Computed values

## Cr5Te2Se6 (space group C2/m)
r²SCAN results
magnitude of m_s(Te) with SOC: 0.22 μB
magnitude of m_s(Se) with SOC: 0.17 μB
net spin moment μ_S from a spin-orbit calculation: 14.32 μB per formula unit